Compound; Symmetry; Case; Functional; Result
SrCuSe2; Cmcm; -2.4% biaxial strain in the (001) plane; DFT-r2SCAN; "electronic DOS in a window of about ±0.2 eV centered on the Fermi energy 0.132 states/eV per atom; strain-induced change in total energy 9.718 meV per atom; average in-plane stress (σxx + σyy)/2 (tensile > 0) -2.552 GPa"
Zn2CdSTe2; C222; under biaxial strain of -2% in the (001) plane; DFT-PBEsol; "electronic DOS in a window of about ±0.2 eV centered on the Fermi energy 0.017 states/eV per atom; strain-induced change in total energy 5.084 meV per atom; average in-plane stress (σxx + σyy)/2 (tensile > 0) -1.743 GPa"
Cu4KS3; P4/mmm; under biaxial strain of +2% in the (001) plane; DFT-PBEsol; "electronic DOS in a window of about ±0.2 eV centered on the Fermi energy 0.483 states/eV per atom; strain-induced change in total energy 2.962 meV per atom; average in-plane stress (σxx + σyy)/2 (tensile > 0) 1.389 GPa"
Pt2Si3; P63/mmc; +1% uniaxial strain along [11-20], other dimensions held; WC; electronic DOS in a window of about ±0.2 eV centered on the Fermi energy 0.298 states/eV per atom
NiCoGeSi3; R3m; -; rVV10; electronic DOS in a window of about ±0.2 eV centered on the Fermi energy 0.194 states/eV per atom
Ga4PtIrSr2; Amm2; under biaxial strain of -1.5% in the (001) plane; DFT (LDA); electronic DOS in a window of about ±0.2 eV centered on the Fermi energy 0.466 states/eV per atom
CuNb; P4/nmm; -; DFT-r2SCAN; "electronic DOS in a window of about ±0.2 eV centered on the Fermi energy 0.943 states/eV per atom; mean magnitude of the group velocity on the Fermi surface 3.002 10⁵ m/s"
SnGe5Si2; Pmm2; -; PBEsol+SOC; electronic DOS in a window of about ±0.2 eV centered on the Fermi energy 0.020 states/eV per atom
Ca3TaO6; C2/m; +4.5% biaxial strain in the (100) plane; DFT-PBEsol; "electronic DOS in a window of about ±0.2 eV centered on the Fermi energy 0.881 states/eV per atom; strain-induced change in total energy 31.31 meV per atom; average in-plane stress (σxx + σyy)/2 (tensile > 0) 8.343 GPa"
Zn3Ru2Y; P6/mmm; -; PBEsol+SOC; electronic DOS in a window of about ±0.2 eV centered on the Fermi energy 0.751 states/eV per atom
TaMnPd6; P4/mmm; at 15 GPa; DFT-r2SCAN; "electronic DOS in a window of about ±0.2 eV centered on the Fermi energy 0.279 states/eV per atom; spin polarisation in the vicinity of the Fermi level 19.86 %; maximum spin magnetic moment on a single atom 4.262 Bohr magnetons; orbital moment m_orb of the most strongly magnetic element 0.011 Bohr magnetons"
gray As; R-3m; +4.5% uniaxial strain along [11-20]; rVV10; "electronic DOS in a window of about ±0.2 eV centered on the Fermi energy 0.112 states/eV per atom; strain-induced change in total energy 10.94 meV per atom; σ (uniaxial, tension positive) 3.415 GPa"
Cr3Pd; Pm-3n; -; TM; electronic DOS in a window of about ±0.2 eV centered on the Fermi energy 1.441 states/eV per atom
RuIr; I4_1/amd; -; OFR2; "electronic DOS in a window of about ±0.2 eV centered on the Fermi energy 0.903 states/eV per atom; mean magnitude of the group velocity on the Fermi surface 6.572 10⁵ m/s"
IrFeSe3; Cmc2_1; -; BLYP; electronic DOS in a window of about ±0.2 eV centered on the Fermi energy 0.434 states/eV per atom
LaCuGe; P-6m2; on the lattice of UCuGe; DFT-r2SCAN; "electronic DOS in a window of about ±0.2 eV centered on the Fermi energy 0.391 states/eV per atom; mean magnitude of the group velocity on the Fermi surface 3.293 10⁵ m/s"